Simulation summary

NH2/NH-terminated amorphous Si3N4 (4.3 NH2/nm², 4.3 NH/nm²), reaction butanal → C4H8O* (in which the surface's Si-N bond parts), 1.16 nm² supercell / r²SCAN+rVV10 (remark: one patch of a glass that a learned potential made; the slab has a lower form) / O-Si distance at the transition state (a bond that the reaction forms) 2.53 Å / C-N distance at the transition state (a bond that the reaction forms) 1.55 Å / Si-N distance at the transition state (a bond that the reaction breaks) 1.89 Å / lower bound on the transition state's imaginary frequency 144 cm-1 / zero-point correction to the transition-state energy (relative to the separated reactants) 0.10 eV
SiOCH model surface of methylated a-SiO2 (2.8 Si-CH3/nm², 1.4 OH/nm²), reaction CF3COOH → C2HO2F3(CH3)* (in which the surface's Si-C bond parts, with what it took from the surface in brackets), 1.45 nm² supercell / r²SCAN+rVV10 (remark: one patch of a glass that a learned potential made; the slab may have a lower form) / O-Si distance at the transition state (a bond that the reaction forms) 1.81 Å / C-C distance at the transition state (a bond that the reaction forms) 2.08 Å / Si-C distance at the transition state (a bond that the reaction breaks) 2.11 Å / lower bound on the transition state's imaginary frequency 505 cm-1